Simulation summary

formula; symmetry; system; theory; remark; result
Janus SnSSe; -; nanosheet, 5 monolayers; GLLB-SC; -; directionally averaged hole effective mass (harmonic mean) 0.439 m_e
ordered Mg0.2Cd0.6Hg0.2Se0.2Te0.8; P1, No. 1; -; DFT (PBEsol); -; "directionally averaged hole effective mass (harmonic mean) 0.164 m_e; Hill-averaged shear modulus GH 13.84 GPa; VRH-averaged elastic modulus E 37.42 GPa; frequency of the highest optical mode at Γ in the computed cell 270.7 cm⁻¹; E_mix (ref. Cd4HgSeTe4 and Mg4HgSeTe4, both I-4) 1.242 meV atom⁻¹; Voigt-Reuss-Hill Poisson ratio ν_VRH 0.352"
In6PAs5; R3; -; DFT (r2SCAN); doubtful: the gap is so narrow that the bands may be inverted; directionally averaged hole effective mass (harmonic mean) 0.065 m_e
ordered In0.2Al0.8Sb; Imm2, No. 44; -; DFT-LDA; -; directionally averaged hole effective mass (harmonic mean) 0.171 m_e